DFT results

r2SCAN meta-GGA run on CrWN2(11-20) slab (R3m), slab thickness = 4.3 Å (remark: not the ground state) finished: theoretical energy gap = 0.0 eV
r2SCAN meta-GGA run on Zr6PtPd (Pm-3), Ti(Zr), 1 of 24 replaced finished: length of lattice vector a = 5.441 Å, mean distance between the dopant and its 14 nearest neighbours = 3.129 Å, lattice volume change on a per-atom basis = -0.909 %
SG4 run on InSnTe, freestanding sheet finished: E_vac − E_VBM = 4.5 eV
WC run on KBiS2 (P-3m1), neutral Bi(S), 36 atoms per supercell finished: maximum atom-resolved spin moment = 0.465 μ_B
r2SCAN meta-GGA run on CaZnPtGe2 (I-4m2) finished: near-Fermi-level density of states (DOS, window half-width ≈ 0.4 eV) = 0.316 states/eV per atom
DFT (PBEsol) run on Ba2Au5Sb3 (P-4m2) finished: average volume per atom = 27 Å^3/atom
r2SCAN meta-GGA run on A15 Nb3Sn finished: length of lattice vector a = 5.304 Å [measured: a = 5.289 Å (beta-W type, polycrystal, X-ray diffraction)]
HSE06 hybrid DFT run on MgCd2S2Se (Cm), neutral S vacancy (site 3 of 4), 36-atom cell finished: theoretical width of the largest electronic gap close to EF = 2.429 eV, theoretical occupied-unoccupied gap = 2.429 eV
DFT-LDA run on C49 HfSi2 (Cmcm), Pb substituting for Si (next to 4 Hf and 4 Si), 25% Pb finished: near-Fermi-level density of states (DOS, window half-width ≈ 0.4 eV) = 0.306 states/eV per atom
DFT-LDA run on Te2AsPS (C2/m) finished: average volume per atom = 23 Å^3/atom
DFT (PBEsol) run on Zr5Ge3 (Fmmm), neutral Zr vacancy (site 1 of 3), 32-atom cell finished: near-Fermi-level density of states (DOS, window half-width ≈ 0.4 eV) = 0.860 states/eV per atom
PET-MAD-S 1.6 (machine-learned potential) run on SnZn2Sb2 (I4cm) finished: K0 = 51 GPa
MS-PBEl run on Zr3Au2Al (I41/amd), neutral Al(Au), 48 atoms per supercell finished: theoretical occupied-unoccupied gap = 0.000 eV
r²SCAN+SOC run on LaGa3 (P63/mmc) finished: near-Fermi-level density of states (DOS, window half-width ≈ 0.4 eV) = 0.286 states/eV per atom
DFT (PBEsol) run on CsKMg2Sb2 (P4mm), neutral v(Cs), 24-atom cell, chemical potentials of the pure elements finished: formation enthalpy = 2.0 eV
DFT (PBEsol) run on Nb3Co8Pt (P3m1), Mo(Nb) (next to 12 Co, 1 Nb and 3 Pt), 1 of 9 replaced (remark: not the ground state) finished: near-Fermi-level density of states (DOS, window half-width ≈ 0.4 eV) = 1.315 states/eV per atom, spin polarization near the Fermi level = -6.96 %, net spin magnetic moment per cell = 5.678 μ_B, maximum atom-resolved spin moment = 0.722 μ_B